Simulation summary

cubic Y2O3, fluorine-hafnium pair (FO–HfY), charge -1, spin 1/2, on the Y site with 6 O at a mean 2.28 Å, about C1 symmetry, nucleus: Y with 6 O at 2.23 to 2.36 Å, 3.76 Å from the atom with the most spin by r2SCAN on HSE06 geometries (remark: hardly checked against measurements for such a metal; the orbital term is left out, and may be large; the isotropic part lacks core polarization) => isotropic HFCC of ⁸⁹Y -14.8 MHz, Y-89 axial HFCC b (A∥ = a_iso + 2b) -2.64 MHz
ZrHfO4 (Pc, #7), yttrium substitutional on zirconium (YZr), polar orthorhombic phase, Hf and Zr in alternate (001) planes, charge +1, spin 1, about C1 symmetry, nucleus: Y with 8 O at 2.14 to 3.04 Å, part of the defect, 2.38 Å from the atom with the most spin by r2SCAN on HSE06 geometries (remark: a lower, rearranged state exists; the isotropic part lacks core polarization) => isotropic HFCC of ⁸⁹Y 2.24 MHz, Y-89 axial HFCC b (A∥ = a_iso + 2b) -0.33 MHz